r2SCAN gives monoclinic Au5SnSb2 in P21/m, #11 a calculated electronic band gap of 0.00 eV.